r2SCAN predicts that KIrS2 [P-3m1] (on the lattice of KIrSe2) has an average nearest-neighbor distance ⟨d<sub>NN</sub>⟩ of 2.699 Å and a ⟨d⟩ from the S site to its 3 NNs of 2.481 Å.

r2SCAN predicts that YRh3P [I4mm] has a cell volume per atom of 16.3 Å³/atom.

r2SCAN+D3(BJ) gives Pt2SSe3 [Cm] (at 4 GPa) a maximum distance from Pt to its first-shell neighbors of 2.508 Å and a volumetric change of -9.042 %.

HSE06 gives chalcopyrite In<sub>0.5</sub>Ga<sub>0.5</sub>P [I-42d] (remark: doubtful: it includes the strain energy of another functional's geometry) a ΔE relative to P-4m2 of -15.01 meV/atom.

HSE06 predicts that KLiCu<sub>2</sub>Br<sub>4</sub> [I222] (-0.5% uniaxial strain parallel to [010]) (remark: without LO-TO splitting) has a highest Γ-point phonon frequency of 300 cm⁻¹.

Stillinger-Weber (force field) predicts that Cd<sub>4</sub>HgS<sub>4</sub>Te [Imm2] (+2% equibiaxial strain in (001)) has a cell volume per atom of 27.1 Å³/atom.

PBEsol gives MgLa<sub>2</sub>SiO<sub>6</sub> [I4/m] (+2.4% (001) biaxial strain, out-of-plane dimension fixed) (remark: without LO-TO splitting) a highest Γ-point phonon frequency of 719 cm⁻¹.

SCAN+rVV10 gives CsCa4As3 [P4/mmm] a heat of formation of -1.07 eV/atom.

r2SCAN gives Zr<sub>3</sub>CuAl<sub>3</sub>Sn<sub>2</sub> [P-62m] (lattice parameters set to Zr<sub>3</sub>CuAl<sub>3</sub>Ge<sub>2</sub> values) an average nearest-neighbor distance ⟨d<sub>NN</sub>⟩ of 2.557 Å and a ⟨d⟩ from the Sn site to its 9 NNs of 2.800 Å.

r2SCAN predicts that Ga<sub>2</sub>AlAs<sub>3</sub> [P6<sub>3</sub>mc] has a calculated smallest direct gap of 1.235 eV.

PBEsol predicts that La<sub>2</sub>Pb<sub>2</sub>S<sub>3</sub>OCl<sub>2</sub> [Pm] has a harmonic average of the effective mass of holes over crystal directions of 1.642 m_0 and a Γ-point frequency of the computational cell's topmost phonon branch of 428.6 cm⁻¹.

PET-MAD-S 1.6+D3(BJ) (machine-learned potential) predicts that AgSbS [C2/m] has a cell volume per atom of 23.7 Å³/atom.